Simulation summary

Task: estimate the DFT-PBE result for Ta substituting for Ti in NTi (1-in-16 replacement).
Answer: substitution energy 1.5 eV

Q: What does DFT-PBEsol give for Sb substituting for Si in fluorite-type CoSi<sub>2</sub> (Fm-3m) (1-in-16 replacement)?
A: The substitution energy is 1.7 eV.